Simulation summary

At the MACE-MPA-0 (machine-learned potential) level, FeRuBi2O6 (Cm) (remark: without LO-TO splitting) shows a highest phonon wavenumber at q = 0 (without LO–TO splitting) of 549 cm-1.

At the HSE06@PBE level, rutile GeO2 (P42/mnm) (started as Pnnm) shows a computed minimum direct band gap of 3.155 eV. Experiment gives it a band gap of 4.68 eV (rutile).

At the PET-MAD-S 1.6 (machine-learned potential) level, tin carbide (P63mc) (P63mc starting geometry (form 1)) shows a formation energy per atom of 0.73 eV/atom.

According to DFT-r2SCAN, Hf2PtNiGe2 (P-4m2) has a formation energy per atom of -0.93 eV/atom.